Computed values

PdCoY₄ (C2/c), (001)-oriented surface, 10.2 Å film | DFT-LDA | density of states within about 0.2 eV of the Fermi level: 1.152 states/eV per atom
Ga₄S₃Te₃ (Cm) | r2SCAN+D3(BJ)+SOC | density of states within about 0.2 eV of the Fermi level: 0.187 states/eV per atom
Ga₄Rh₅Fe (P4/mmm), (110)-oriented surface, 8.4 Å film | HSE | density of states within about 0.2 eV of the Fermi level: 0.324 states/eV per atom | spin polarisation near the Fermi level: -5.04 % | largest spin moment on one atom: 3.714 μB
Au₆GeBi₂ (P3̄m1), (0001)-oriented surface, 5.8 Å film | HSE (remark: doubtful) | density of states within about 0.2 eV of the Fermi level: 0.298 states/eV per atom
Cu₂RhTi (I4/mmm), (100)-oriented surface, 3.6 Å film | rMS-RPBEl | density of states within about 0.2 eV of the Fermi level: 0.820 states/eV per atom
AlNiYb (P6̄2m), (101̄0)-oriented surface, 5.7 Å film | r²SCAN (remark: doubtful) | density of states within about 0.2 eV of the Fermi level: 2.169 states/eV per atom
ZnAuNi₂ (Pmmn), (100)-oriented surface, 8.5 Å film | DFT-LDA (remark: doubtful: the cells may differ in a second way, such as a distortion that only some of them made, so their differences needn't come from the stated change) | density of states within about 0.2 eV of the Fermi level: 1.051 states/eV per atom
Cu₅Rh (Cmmm), (100)-oriented surface, 3.7 Å film | vdW-DF-C09 (remark: doubtful) | density of states within about 0.2 eV of the Fermi level: 0.583 states/eV per atom